Simulation summary

[r²SCAN] Ru (space group P63/mmc), F-H pair (F off-centre on a vacant Ru site and interstitial H), 96-site supercell (remark: not checked against measurements; may include binding to the vacancy beside F; the interaction reaches far, so further shells and periodic images may matter; only an order of magnitude, with no vibrational entropy): equilibrium log₁₀[c_pair/(c1 c2)] in dilute solution at 100 °C (c1 and c2 for unpaired atoms, all concentrations per host atom) = 7.1, equilibrium log₁₀[c_pair/(c1 c2)] in dilute solution at 400 °C (c1 and c2 for unpaired atoms, all concentrations per host atom) = 4.2
[PBEsol on rescaled r²SCAN geometries] tetragonal Al2Cu (space group I4/mcm, #140), Mn_Cu-N_i pair, θ phase structure, 96-site supercell (remark: not checked against measurements; the functionals find different magnetic states; may not be converged with the k-mesh; only an order of magnitude, with no vibrational entropy): equilibrium log₁₀[c_pair/(c1 c2)] in dilute solution at 100 °C (c1 and c2 for unpaired atoms, all concentrations per host atom) = 2.1, equilibrium log₁₀[c_pair/(c1 c2)] in dilute solution at 400 °C (c1 and c2 for unpaired atoms, all concentrations per host atom) = 1.8